DFT results

Q: What does HSE06 ΔSCF on r2SCAN geometries give for an O atom (of a hydroxyl; neighbours Ga at 1.91 Å (which has 5 O), Zn at 1.91 Å (4 O); H at 0.977 Å; 0.98 Å from the defect) at interstitial H (charge -1; as a hydroxyl; nearest metals Ga at 2.3 Å, Zn at 2.4 Å, Ga at 2.6 Å, Ga at 3.1 Å and Zn at 3.2 Å) in amorphous Ga-Zn mixed oxide with a molar Ga-to-Zn ratio of 5:1 (remark: a learned potential made the glass; metals trap two of the electrons; without the cell's charged background, about 0.2 eV higher per unit of positive charge)?
A: The O 1s core-level binding energy shift relative to the O average in the defect-free film is 0.84 eV.

Q: What does r2SCAN ΔSCF give for Y at the Al position next to the H interstitial in α-Al2O3 (charge +1, atom: O with 1 H at 0.99 Å, 3 Al at 1.93 to 2.19 Å and 1 Y at 2.40 Å, 1.0 Å from the defect) (remark: such values missed their lab check)?
A: The binding-energy shift of the O 1s photoemission peak from its position in the defect-free material is 2.36 eV, the initial-state component of the oxygen 1s XPS chemical shift, referenced to the defect-free host is 2.25 eV and the screening contribution to the O 1s binding-energy shift with respect to the pristine crystal is 0.11 eV.

Q: What does PBEsol ΔSCF on HSE06 geometries give for an O atom (bonded to 2 Zr at 2.01 to 2.25 Å and 1 Hf at 2.08 Å; 2.4 Å from the defect's centre; 3.1 Å into the orthorhombic Hf0.5Zr0.5O2 from the interface) at an O vacancy (charge +2; 4.5 Å into the orthorhombic Hf0.5Zr0.5O2 from the interface) in a stack of o-Hf0.5Zr0.5O2(100)/a-SiO2 heterostructure (remark: atoms' shifts narrowly missed their lab check; one small model of the interface; the alloy is an ordered stand-in; includes a wider rearrangement of the stack)?
A: The O 1s BE shift vs. the same atom without the defect is 0.69 eV, the O 1s chemical shift due to initial-state effects, relative to the same atom in the defect-free system is 0.66 eV and the contribution of final-state screening to the oxygen 1s XPS shift compared with the same atom without the defect is 0.03 eV.

Task: estimate the LAK ΔSCF on r2SCAN geometries result for an O atom (of a hydroxyl; neighbours Ga at 1.87 Å (which has 4 O), Ga at 2.20 Å (5 O), Ga at 2.31 Å (5 O); H at 1.008 Å; 1.01 Å from the defect) at interstitial H (charge +1; as a hydroxyl; nearest metals Ga at 2.2 Å, Ga at 2.4 Å, Ga at 2.7 Å, Ga at 2.7 Å and Ga at 2.8 Å) in amorphous In-Ga mixed oxide with a molar In-to-Ga ratio of 1:2 (remark: a learned potential made the glass; includes a lasting rearrangement of the glass; without the cell's charged background, about 0.2 eV higher per unit of positive charge).
Answer: O 1s core-level binding energy shift relative to the O average in the defect-free film 1.14 eV

Task: estimate the r2SCAN ΔSCF on HSE06 geometries result for an O atom (bonded to 2 Si at 1.74 to 1.75 Å and 1 Al at 2.05 Å; 3.2 Å from the defect's centre; 0.1 Å into the amorphous Al2O3 from the interface) at an O vacancy (charge +2; 2.8 Å into the amorphous Al2O3 from the interface) in a stack of Al2O3 on Si(001) (remark: atoms' shifts narrowly missed their lab check; one small model of the interface; includes a wider rearrangement of the stack; not converged with the cell's size).
Answer: O 1s BE shift vs. the same atom without the defect 1.47 eV

Task: estimate the PBEsol ΔSCF on r2SCAN geometries result for C at the O position next to Sr at the Zr position in baddeleyite (ZrO2) (charge -2, on the O site with 4 Zr at 2.15 to 2.27 Å, atom: O with 2 Zr at 1.96 to 2.07 Å and 1 Sr at 2.35 Å, 2.3 Å from the defect) (remark: such values missed their lab check).
Answer: O 1s XPS chemical shift vs. the equivalent site in the defect-free crystal -0.88 eV and O 1s core-level shift with respect to the site-averaged pristine bulk value -1.10 eV

Task: estimate the HSE06 ΔSCF result for an O atom (bonded to 3 Al at 1.81 to 2.02 Å; 4.3 Å from the defect's centre; 5.2 Å into the amorphous Al2O3 from the interface) at an O vacancy (charge +2; 5.1 Å into the amorphous Al2O3 from the interface) in a stack of amorphous Al2O3 on amorphous InGaZn4O7 (remark: atoms' shifts narrowly missed their lab check; one small model of the interface; includes a wider rearrangement of the stack).
Answer: ΔEB(O 1s) referenced to the average line position inside the a-Al2O3 layer without the defect 0.76 eV

Q: What does r2SCAN ΔSCF on HSE06 geometries give for an O atom (bonded to 3 Al at 1.79 to 1.86 Å; 2.7 Å from the defect's centre; 1.2 Å into the amorphous Al2O3 from the interface) at an O vacancy (charge 0; 1.1 Å into the amorphous In3GaZn2O8 from the interface) in a stack of a-Al2O3-coated a-In3GaZn2O8 (remark: atoms' shifts narrowly missed their lab check; one small model of the interface; includes a wider rearrangement of the stack; atoms move off their sites)?
A: The O 1s BE shift vs. the same atom without the defect is -0.14 eV.

Task: estimate the HSE06 ΔSCF result for an O atom (bonded to 4 Hf at 2.10 to 2.17 Å; 3.4 Å from the defect's centre; 5.7 Å into the amorphous HfO2 from the interface) at interstitial H (charge +1; 5.6 Å into the amorphous HfO2 from the interface) in a stack of a-HfO2-coated a-In3GaZn2O8 (remark: atoms' shifts narrowly missed their lab check; one small model of the interface).
Answer: O 1s BE shift vs. the same atom without the defect 0.39 eV

Task: estimate the HSE06 ΔSCF result for an O atom (bonded to 1 O at 1.44 Å and 2 Hf at 2.23 to 2.25 Å; 2.8 Å from the defect's centre; 1.2 Å into the amorphous HfO2 from the interface) at In on Hf's site (charge +1; 0.6 Å into the amorphous HfO2 from the interface) in a stack of a-HfO2-coated a-InGaZn4O7 (remark: atoms' shifts narrowly missed their lab check; one small model of the interface; includes a wider rearrangement of the stack).
Answer: O 1s BE shift vs. the same atom without the defect 2.05 eV

Task: estimate the PBEsol ΔSCF on r2SCAN geometries result for Zr at the Sc position next to the H interstitial in cubic Sc2O3 (charge 0, on the Sc site with 6 O at 2.08 to 2.16 Å, atom: O with 1 Zr at 2.07 Å and 3 Sc at 2.10 to 2.17 Å, 2.1 Å from the defect) (remark: such values missed their lab check).
Answer: binding-energy shift of the O 1s photoemission peak from its position in the defect-free material 0.32 eV

Task: estimate the PBEsol ΔSCF on r2SCAN+rVV10 geometries result for a surface O atom (bonded to 4 La; 0.8 Å below the adsorbate-free surface's top heavy atom) beside reacted HF (split into F (on La) and H (on O)) on hexagonal La2O3 with a bare (0001) surface (coverage 0.83 per nm²) (remark: its lab check passed, but had no case like this; the substrate's O line converged slowly; other products may be lower; a little less sure, as it converged slowly).
Answer: O 1s BE shift from the substrate signal -0.03 eV